DFT results

CeNa<sub>2</sub>SbS<sub>4</sub> [#10] was studied in r2SCAN meta-GGA, where its net spin moment equals 0.00 μ_B/atom.
Ga<sub>2</sub>SrS<sub>4</sub> [#66] was studied in r2SCAN meta-GGA, where its electron effective mass along a equals 0.40 m0, its effective mass of electrons along the crystallographic c axis equals 0.50 m0 and its electron m* (∥ b) equals 0.62 m0.
Dy<sub>2</sub>Tl<sub>3</sub>SbTe<sub>6</sub> [#12] was studied in r²SCAN+rVV10, where its hole effective mass at 3° from the c axis equals 0.23 m0, its m<sub>h</sub>* (3° from a*) equals 0.36 m0 and its m<sub>h</sub>* along b equals 0.43 m0.
Within r2SCAN meta-GGA, PuAc<sub>2</sub>N<sub>4</sub> [#139] is found to have a mean Bader atomic volume of actinium of 23.0 Å^3, a mean Bader atomic volume of plutonium of 13.8 Å^3 and a mean Bader atomic volume of nitrogen of 15.1 Å^3.
C₉H₁₀BrIO [P1̄] was studied in r²SCAN+rVV10, where its ΔE<sub>f</sub> equals -0.08 eV per atom.
ZrTl<sub>2</sub>CsBr<sub>8</sub> [#10] was studied in r²SCAN+rVV10, where its Re ε<sub>r</sub> at 633 nm wavelength equals 3.9 and its dielectric loss factor ε″ at 633 nm wavelength equals 0.14.
Ba3Gd2O7 [I4/mmm] was studied in r2SCAN meta-GGA, where its incompressibility equals 95 GPa.
Cs<sub>2</sub>S<sub>2</sub>O<sub>3</sub> [#14] was studied in r2SCAN meta-GGA, where its ΔE<sub>f</sub> equals -1.68 eV per atom.
Within r²SCAN+rVV10, AlNa<sub>2</sub>KP<sub>2</sub> [#72] is found to have an effective hole mass along the crystallographic c axis of 0.67 m0, an effective hole mass parallel to a of 1.3 m0 and a m<sub>h</sub>* along b of 3.8 m0.
Within r2SCAN meta-GGA, Ba7CuAu4 [Cm] is found to have a ρ × λ (worst axis) of 53.8 ×10⁻¹⁶ Ω m².
Within r2SCAN meta-GGA, ordered BaMg<sub>2</sub>In<sub>1.5</sub>Ga<sub>0.5</sub> [#115] is found to have a ρ × λ (worst axis) of 21.8 ×10⁻¹⁶ Ω m².
Within r²SCAN+rVV10, Cs2PbCl2F2 [I4/mmm] is found to have a nearest-neighbour Pb–F distance of 2.43 angstrom, a nearest-neighbour Pb–Cl distance of 2.89 angstrom and a nearest-neighbour Cs–F distance of 3.30 angstrom.